Compound, Symmetry, System, Method, Remark, Result
TiW2Mn, F-43m, "(110) surface, 8.6 Å film", BLYP, -, "near-Fermi-level density of states (DOS, window half-width ≈ 0.2 eV) 0.939 states/eV per atom; spin polarization P close to the Fermi level -11.69 %; largest single-site spin moment (m_max) 1.949 Bohr magnetons"
L12 Pd₃Cu, -, -, SOGGA, -, "near-Fermi-level density of states (DOS, window half-width ≈ 0.2 eV) 1.021 states/eV per atom"
Au2AgZn, -, "(110) film, about 10 Å thick", HSE, doubtful, "near-Fermi-level density of states (DOS, window half-width ≈ 0.2 eV) 0.188 states/eV per atom"
KZrTe₂(11-20) slab, R3m, 8.1 Å film, optB88-vdW, -, "near-Fermi-level density of states (DOS, window half-width ≈ 0.2 eV) 0.645 states/eV per atom"
Ge₄C, R-3m, -, HSE, -, "near-Fermi-level density of states (DOS, window half-width ≈ 0.2 eV) 0.049 states/eV per atom"
Cu2InFeSe4, I-42m, -, GGA-PBEsol, -, "near-Fermi-level density of states (DOS, window half-width ≈ 0.2 eV) 0.549 states/eV per atom; spin polarization P close to the Fermi level -21.31 %; largest single-site spin moment (m_max) 3.115 Bohr magnetons"
Co₃Pd(1 0 0) slab, I4/mmm, 5.4 Å film, HSE, "doubtful: the run may have ended in a false, metastable or unconverged electronic or spin state", "near-Fermi-level density of states (DOS, window half-width ≈ 0.2 eV) 0.298 states/eV per atom; spin polarization P close to the Fermi level -26.20 %; largest single-site spin moment (m_max) 2.268 Bohr magnetons"
CrCoB(1 1 0) slab, Fmmm, 3.5 Å film, GGA-PBEsol, doubtful, "near-Fermi-level density of states (DOS, window half-width ≈ 0.2 eV) 1.049 states/eV per atom; spin polarization P close to the Fermi level -9.65 %; largest single-site spin moment (m_max) 1.538 Bohr magnetons"
Ti₂NbRh₃, P4/mmm, -, rMS-RPBEl, -, "near-Fermi-level density of states (DOS, window half-width ≈ 0.2 eV) 0.920 states/eV per atom"
LaAu, -, "(001) film, about 9 Å thick", v2-sregTM, -, "near-Fermi-level density of states (DOS, window half-width ≈ 0.2 eV) 1.061 states/eV per atom"
Zr₃PtNi₂Zn₃(10-10) slab, P-62m, 18.0 Å film, MS-PBEl, -, "near-Fermi-level density of states (DOS, window half-width ≈ 0.2 eV) 0.731 states/eV per atom"
Ta₂AuAl(1 0 0) slab, I4/mmm, 9.7 Å film, r2SCAN+SOC, -, "near-Fermi-level density of states (DOS, window half-width ≈ 0.2 eV) 0.643 states/eV per atom"
SrAuZnSi₂, I-4m2, -, rev-vdW-DF2, -, "near-Fermi-level density of states (DOS, window half-width ≈ 0.2 eV) 0.228 states/eV per atom"
Li8Pb3, C2/m, "(110) surface, 8.1 Å film", r2SCAN+rVV10+SOC, -, "near-Fermi-level density of states (DOS, window half-width ≈ 0.2 eV) 0.412 states/eV per atom"
Nb₈Ru(1 0 1) slab, I4/mmm, 9.2 Å film, r2SCAN+SOC, -, "near-Fermi-level density of states (DOS, window half-width ≈ 0.2 eV) 0.968 states/eV per atom"
La₂Mn₂CGe₂(0 1 0) slab, C2/m, 10.2 Å film, GGA-PBEsol, doubtful, "near-Fermi-level density of states (DOS, window half-width ≈ 0.2 eV) 0.742 states/eV per atom; spin polarization P close to the Fermi level -4.03 %; largest single-site spin moment (m_max) 2.216 Bohr magnetons"
Mg4AgIn5, P4/mmm, "(110) surface, 9.1 Å film", r²SCAN, doubtful, "near-Fermi-level density of states (DOS, window half-width ≈ 0.2 eV) 0.477 states/eV per atom"
HfPd₅Cu₂(1 0 0) slab, I4/mmm, 8.0 Å film, HSE, -, "near-Fermi-level density of states (DOS, window half-width ≈ 0.2 eV) 0.146 states/eV per atom"
Ni₃Ge(1 0 0) slab, I4/mmm, 9.0 Å film, HISS, -, "near-Fermi-level density of states (DOS, window half-width ≈ 0.2 eV) 0.358 states/eV per atom"
CaZrIr₂Al(1 0 0) slab, I-4m2, 6.3 Å film, HSE, doubtful, "near-Fermi-level density of states (DOS, window half-width ≈ 0.2 eV) 0.398 states/eV per atom"
Mn₄Co₃Ni(1 1 0) slab, P4/mmm, 4.0 Å film, r²SCAN, -, "near-Fermi-level density of states (DOS, window half-width ≈ 0.2 eV) 0.650 states/eV per atom; spin polarization P close to the Fermi level -48.48 %; largest single-site spin moment (m_max) 4.112 Bohr magnetons"
AuCuNi₃Sn₂(0 1 0) slab, Cm, 9.8 Å film, HSE, -, "near-Fermi-level density of states (DOS, window half-width ≈ 0.2 eV) 0.394 states/eV per atom"
AuSb, Fm-3m, "(110) surface, 4.0 Å film", BEEF-vdW, -, "near-Fermi-level density of states (DOS, window half-width ≈ 0.2 eV) 0.786 states/eV per atom"
HfTi₂C(1 0 0) slab, Cmmm, 9.2 Å film, r²SCAN, -, "near-Fermi-level density of states (DOS, window half-width ≈ 0.2 eV) 0.976 states/eV per atom"
Sr₂Ni₂Sn₂N(0 1 0) slab, C2/m, 8.3 Å film, r2SCAN+rVV10, -, "near-Fermi-level density of states (DOS, window half-width ≈ 0.2 eV) 0.649 states/eV per atom"
Ca₂Au₆Sb(10-10) slab, P-3m1, 11.0 Å film, r²SCAN, -, "near-Fermi-level density of states (DOS, window half-width ≈ 0.2 eV) 0.331 states/eV per atom"
AgS₂, Fmmm, "2D sheet, 3 layers", rVV10, -, "near-Fermi-level density of states (DOS, window half-width ≈ 0.2 eV) 0.174 states/eV per atom"
Sc₃P₂(0 1 0) slab, Pnma, 5.6 Å film, r²SCAN, -, "near-Fermi-level density of states (DOS, window half-width ≈ 0.2 eV) 0.946 states/eV per atom"
RhPd₂Cu₅(1 0 0) slab, I4/mmm, 9.5 Å film, DFT-LDA, -, "near-Fermi-level density of states (DOS, window half-width ≈ 0.2 eV) 0.945 states/eV per atom"
Sc3GeTe2, Fddd, "(001) surface, 12.0 Å film", DFT-LDA, -, "near-Fermi-level density of states (DOS, window half-width ≈ 0.2 eV) 0.641 states/eV per atom"
Zr₈N₃O₂(1 1 0) slab, C2/m, 16.5 Å film, HISS, -, "near-Fermi-level density of states (DOS, window half-width ≈ 0.2 eV) 0.324 states/eV per atom"
AgCuS₆, C2/m, "2D sheet, 1 layer", rVV10, -, "near-Fermi-level density of states (DOS, window half-width ≈ 0.2 eV) 0.379 states/eV per atom"